First-principles data

- Ti3TaMo8 (space group Immm), Cr substituting for Mo (next to 9 Mo, 2 Ta and 3 Ti), 1 in 24: r2SCAN+rVV10 N(E) within ~0.4 eV of EF 0.743 states/eV per atom
- Ag₂Cu (space group #164): GGA-PBEsol N(E) within ~0.4 eV of EF 0.281 states/eV per atom
- CaCu₁₁Si (space group #2), Va(Cu)× (next to 1 Ca, 12 Cu and 1 Si), 26-atom supercell: HSE N(E) within ~0.4 eV of EF 0.242 states/eV per atom
- Pd3Pb2Se2 (space group R-3m), Sb substituting for Pb (6-fold site), 1 in 8: HSE N(E) within ~0.4 eV of EF 0.227 states/eV per atom
- AuCu (space group #51): r2SCAN+SOC N(E) within ~0.4 eV of EF 0.278 states/eV per atom
- B1 ZrC, Nb(Zr), on 1 of 16 sublattice sites: GGA-PBEsol N(E) within ~0.4 eV of EF 0.175 states/eV per atom
- Hf5TiC2N4 (space group P-3m1), neutral Ti-on-Hf antisite (site 2 of 3), 36-atom cell: r²SCAN N(E) within ~0.4 eV of EF 0.270 states/eV per atom
- RuIr3 (space group Pm-3m), neutral B interstitial, 32-atom cell: GGA-PBEsol N(E) within ~0.4 eV of EF 0.880 states/eV per atom
- TaNb₆MoC₄ (space group #156), Ta(Mo)×, 48-atom supercell: HSE12s N(E) within ~0.4 eV of EF 0.285 states/eV per atom
- Nb₃S₄ (space group #176), Ru(Nb), on 1 of 12 sublattice sites: HSE N(E) within ~0.4 eV of EF 0.235 states/eV per atom
- Nb₃B₂ (space group #127), Ga(B), on 1 of 12 sublattice sites: AM05 N(E) within ~0.4 eV of EF 0.337 states/eV per atom
- TiMn₂Al (space group #123): GGA-PBEsol N(E) within ~0.4 eV of EF 0.711 states/eV per atom, degree of spin polarisation around EF -53.35 %, maximum local spin moment 1.705 Bohr magnetons
- SnGe₃Si₁₀ (space group #160), Sb(Ge) (site 2 of 3), on 1 of 9 sublattice sites: GGA-PBEsol N(E) within ~0.4 eV of EF 0.170 states/eV per atom
- Zr6CrN7 (space group R-3m): HSE N(E) within ~0.4 eV of EF 0.244 states/eV per atom, degree of spin polarisation around EF -5.55 %, maximum local spin moment 2.534 Bohr magnetons
- SrAg₂GaSn (space group #107), In(Ag), on 1 of 10 sublattice sites: HSE N(E) within ~0.4 eV of EF 0.341 states/eV per atom
- Y₂Pt₄InGa (space group #164), Zn(Pt) (next to 3 Ga, 4 Pt and 4 Y), dopant: Zn, 6.25%: r2SCAN+SOC N(E) within ~0.4 eV of EF 0.468 states/eV per atom
- TiTaPt2AlCu3 (space group Pmm2): r²SCAN N(E) within ~0.4 eV of EF 0.562 states/eV per atom
- NbCo₂Te₃ (space group #11), Coᵢ×, 24-atom supercell: rVV10 N(E) within ~0.4 eV of EF 0.827 states/eV per atom, degree of spin polarisation around EF -39.54 %, total magnetic moment per cell 9.454 Bohr magnetons, maximum local spin moment 1.706 Bohr magnetons
- Hf₃Ti₂Se₈Te₂ (space group #8): rVV10 N(E) within ~0.4 eV of EF 0.332 states/eV per atom, arithmetic mean of the Voigt and Reuss shear moduli 20.04 GPa, aggregate Young's modulus Y (VRH) 49.91 GPa, ν (Hill average) 0.245
- SnGeSi₇C₃ (space group #8): LDA N(E) within ~0.4 eV of EF 0.181 states/eV per atom
- Rh₂Au₃Zn₄ (space group #164), Va(Au)× (next to 3 Au, 4 Rh and 7 Zn), 36-atom supercell: HSE N(E) within ~0.4 eV of EF 0.210 states/eV per atom
- Pd7Au (space group Fm-3m), Co substituting for Pd (next to 2 Au and 10 Pd), 3.57% Co: GGA-PBEsol N(E) within ~0.4 eV of EF 1.464 states/eV per atom, degree of spin polarisation around EF -17.34 %, total magnetic moment per cell 9.017 Bohr magnetons, maximum local spin moment 2.253 Bohr magnetons
- SnGe (space group #115), Sb(Sn) (site 1 of 2), on 1 of 16 sublattice sites: LDA N(E) within ~0.4 eV of EF 0.151 states/eV per atom
- Y₆RhZn₅ (space group #12), Au(Zn) (next to 8 Y and 6 Zn), on 1 of 15 sublattice sites: BEEF-vdW N(E) within ~0.4 eV of EF 0.704 states/eV per atom
- Ba₂Au (space group #140): r2SCAN+SOC N(E) within ~0.4 eV of EF 0.916 states/eV per atom
- Fe₁₃Ge₃ (space group #221), Ru(Ge), on 1 of 6 sublattice sites: r2SCAN+rVV10 N(E) within ~0.4 eV of EF 0.594 states/eV per atom, degree of spin polarisation around EF -33.89 %, total magnetic moment per cell 68.78 Bohr magnetons, maximum local spin moment 2.879 Bohr magnetons
- Pd₈Sn₃ (space group #12): HSE N(E) within ~0.4 eV of EF 0.296 states/eV per atom
- TaSn₂S₄Se₂ (space group #12), Va(S)× (next to 1 Sn and 2 Ta), 27-atom supercell: HSE06+D3(BJ) N(E) within ~0.4 eV of EF 0.145 states/eV per atom
- NiV₂Se₆ (space group #12), Hf(V), on 1 of 6 sublattice sites: r2SCAN+rVV10+SOC N(E) within ~0.4 eV of EF 0.319 states/eV per atom
- HfPt₂Ag (space group #123), Pt(Hf)×, 32-atom supercell: GGA-PBEsol N(E) within ~0.4 eV of EF 0.325 states/eV per atom
- CsNa₂Bi (space group #59), Ge(Bi), dopant: Ge, 25%: GGA-PBEsol N(E) within ~0.4 eV of EF 0.574 states/eV per atom
- SrZn (space group #62), Cᵢ×, 32-atom supercell: vdW-DF3-opt2 N(E) within ~0.4 eV of EF 0.816 states/eV per atom